Calculated properties

monoclinic Cd3AsI3 (space group Pm), neutral arsenic vacancy defect (Vac(As)), periodic cell with 28 atoms by DFT (LDA) (remark: doubtful) → M_tot per cell 0.325 μ_B, largest atomic spin magnetic moment 0.071 μ_B
NaAg2SbBr6 (space group R3), neutral Br vacancy (site 1 of 2), 30-atom cell by r²SCAN+D3(BJ)-ATM → M_tot per cell 1 μ_B, largest atomic spin magnetic moment 0.410 μ_B
Cs2SnSb2 (space group C2/c), neutral Sb vacancy, 30-atom cell by DFT (LDA) → M_tot per cell 1 μ_B, largest atomic spin magnetic moment 0.234 μ_B
tetragonal SrCu2B2O6 (space group I4/mcm), substitutional barium on the strontium site (Ba(Sr)), 1 out of 4 by LDA+U (remark: not the ground state) → M_tot per cell 7.999 μ_B, largest atomic spin magnetic moment 0.656 μ_B
Ga4AlP3As2 (space group R3m), Cd substituting for Ga (site 1 of 4), 1 in 16 by hybrid DFT (HSE06) (remark: doubtful) → M_tot per cell 0.000 μ_B, largest atomic spin magnetic moment 0.000 μ_B
Sc5Al3N8 (space group R-3m), C substituting for N (site 3 of 4), 4.17% C by hybrid DFT (HSE06) (remark: doubtful) → M_tot per cell 0.333 μ_B, largest atomic spin magnetic moment 0.122 μ_B
triclinic MgBi4O8 (space group P-1), substitutional fluorine on the oxygen site (F(O)) (next to 3 Bi), 1 out of 16 by DFT (r2SCAN) → M_tot per cell 1 μ_B, largest atomic spin magnetic moment 0.191 μ_B
zinc-blende GaN (space group F-43m), substitutional cobalt on the gallium site (Co(Ga)), 1 out of 16 by DFT (r2SCAN) → M_tot per cell 4 μ_B, largest atomic spin magnetic moment 2.731 μ_B